DFT results

Sc5O2 (space group C2/m) (temperature: 1600) was studied in PET-MAD, where its maximum minus minimum axial CTE (300–1600 K, uMLIP MD) equals 1.6 ppm/°C. Within r²SCAN+rVV10, rhombohedral SnSb2Te4 (space group R-3m, No. 166) is found to have a surface energy of the most stable facet and termination of 0.16 J m⁻². an α-gallium germanium telluride(0001) slab was studied in HSE06, as a correction to r²SCAN+rVV10, where its ionization energy I from DFT-HSE06 equals 4.53 eV and its depth of the HSE06 conduction band edge below the vacuum level at the most stable surface equals 3.85 eV. Within a learned potential, harmonic, on a structure that the potential relaxed and DFT didn't, PbZn15Ta8N24 (space group P1) (element: Pb) is found to have a MLIP-predicted lowest ω_opt(Γ) (< 0 if imaginary) of 56 1/cm, a ML-potential frequency of the top Gamma-point phonon excluding the LO shift of 860 1/cm, a lowest phonon frequency at cell-doubling wavevectors from a machine-learning potential (negative if imaginary) of 37 1/cm, a largest imaginary phonon frequency from a machine-learning potential (given as negative, 0 if none) of 0 1/cm, a maximum phonon frequency (machine-learning potential) of 871 1/cm and a MLIP-predicted mean phonon wavenumber of 354 1/cm.